{"compound": "BaPtAuAl5 intermetallic", "space_group": "Imm2", "method": "r²SCAN", "reflectance dip wavelength [nm]": 570, "reflectance at the dip [%]": 50}
{"compound": "Ca3Ag2Ge (calcium silver germanide)", "space_group": "P-3m1", "method": "r²SCAN", "reflectance dip wavelength [nm]": 410, "reflectance at the dip [%]": 45}
{"compound": "CaAuSb (calcium gold antimonide)", "space_group": "R3m", "method": "r2SCAN+rVV10", "reflectance dip wavelength [nm]": 440, "reflectance at the dip [%]": 43}
{"compound": "ScMgCuGa intermetallic", "space_group": "F-43m", "method": "r²SCAN", "reflectance dip wavelength [nm]": 460, "reflectance at the dip [%]": 39}
{"compound": "Ba2YbReO6", "space_group": "Fm-3m", "method": "r²SCAN", "reflectance dip wavelength [nm]": 680, "reflectance at the dip [%]": 5}
{"compound": "Ba2PdAg3Sb4 (barium palladium silver antimonide)", "space_group": "P-4m2", "method": "r2SCAN+rVV10", "reflectance dip wavelength [nm]": 630, "reflectance at the dip [%]": 32}
{"compound": "LaMgCu", "space_group": "P-62m", "method": "r²SCAN", "reflectance dip wavelength [nm]": 410, "reflectance at the dip [%]": 46}
{"compound": "YAu4Al8Si", "space_group": "I4/mmm", "method": "r²SCAN", "reflectance dip wavelength [nm]": 530, "reflectance at the dip [%]": 43}
{"compound": "Ca2LaSb2 (calcium lanthanum antimonide)", "space_group": "P-3m1", "method": "r2SCAN+rVV10", "reflectance dip wavelength [nm]": 460, "reflectance at the dip [%]": 30}
{"compound": "HfAg5 intermetallic", "space_group": "C2/m", "method": "r²SCAN", "reflectance dip wavelength [nm]": 490, "reflectance at the dip [%]": 43}
{"compound": "Ca2Rh2GeSi", "space_group": "P4mm", "method": "r²SCAN", "reflectance dip wavelength [nm]": 430, "reflectance at the dip [%]": 36}
{"compound": "HfPd6Zn5 intermetallic", "space_group": "Cmmm", "method": "r²SCAN", "reflectance dip wavelength [nm]": 470, "reflectance at the dip [%]": 49}
{"compound": "CaYPt2 intermetallic", "space_group": "Amm2", "method": "r²SCAN", "reflectance dip wavelength [nm]": 460, "reflectance at the dip [%]": 47}
{"compound": "LaGaSb2 (lanthanum gallium antimonide)", "space_group": "P6/mmm", "method": "r2SCAN+rVV10", "reflectance dip wavelength [nm]": 460, "reflectance at the dip [%]": 44}
{"compound": "Sc2CoIr intermetallic", "space_group": "P4/mmm", "method": "r²SCAN", "reflectance dip wavelength [nm]": 530, "reflectance at the dip [%]": 41}
{"compound": "ScTaFe2 intermetallic", "space_group": "P4/mmm", "method": "r²SCAN", "reflectance dip wavelength [nm]": 690, "reflectance at the dip [%]": 52}
{"compound": "BaIrSn5 intermetallic", "space_group": "P4/mmm", "method": "r²SCAN", "reflectance dip wavelength [nm]": 390, "reflectance at the dip [%]": 56}
{"compound": "La2Au4Ga3Ge (lanthanum gold gallium germanide)", "space_group": "P-4m2", "method": "r²SCAN", "reflectance dip wavelength [nm]": 400, "reflectance at the dip [%]": 41}
{"compound": "C1b MnAuSn", "method": "r²SCAN", "reflectance dip wavelength [nm]": 680, "reflectance at the dip [%]": 34}
{"compound": "SrPdZnGe2 (strontium palladium zinc germanide)", "space_group": "I-4m2", "method": "r²SCAN", "reflectance dip wavelength [nm]": 720, "reflectance at the dip [%]": 34}
{"compound": "SrIr2SiAs", "space_group": "I4mm", "method": "r²SCAN", "reflectance dip wavelength [nm]": 460, "reflectance at the dip [%]": 39}
{"compound": "Ba3Pd4Al7 intermetallic", "space_group": "C2/m", "method": "r²SCAN", "reflectance dip wavelength [nm]": 470, "reflectance at the dip [%]": 40}
{"compound": "Pt3Rh2Se10", "space_group": "P-3m1", "method": "r2SCAN+rVV10", "reflectance dip wavelength [nm]": 520, "reflectance at the dip [%]": 47}
{"compound": "Na6Au2O (sodium gold oxide)", "space_group": "Fm-3m", "method": "r²SCAN", "reflectance dip wavelength [nm]": 570, "reflectance at the dip [%]": 13}
{"compound": "Ca2Pd3Ga4Sn intermetallic", "space_group": "P-4m2", "method": "r²SCAN", "reflectance dip wavelength [nm]": 400, "reflectance at the dip [%]": 44}
{"compound": "Ca3Tl2Pb", "space_group": "Cmmm", "method": "r²SCAN", "reflectance dip wavelength [nm]": 440, "reflectance at the dip [%]": 44}
{"compound": "Ti2Nb2GaC3 (titanium niobium gallium carbide)", "space_group": "P63/mmc", "method": "r²SCAN", "reflectance dip wavelength [nm]": 720, "reflectance at the dip [%]": 57}
{"compound": "Ba2Ni5Zn12 intermetallic", "space_group": "R-3m", "method": "r²SCAN", "reflectance dip wavelength [nm]": 480, "reflectance at the dip [%]": 52}
{"compound": "Y5NS4", "space_group": "I4/mmm", "method": "r²SCAN", "reflectance dip wavelength [nm]": 410, "reflectance at the dip [%]": 7}
{"compound": "Y3RuIn3Sn2", "space_group": "P-62m", "method": "r²SCAN", "reflectance dip wavelength [nm]": 570, "reflectance at the dip [%]": 46}
{"compound": "SrZnIn", "space_group": "C2/m", "method": "r²SCAN", "reflectance dip wavelength [nm]": 450, "reflectance at the dip [%]": 52}
{"compound": "MoCrIr2 intermetallic", "space_group": "P4/mmm", "method": "r²SCAN", "reflectance dip wavelength [nm]": 460, "reflectance at the dip [%]": 59}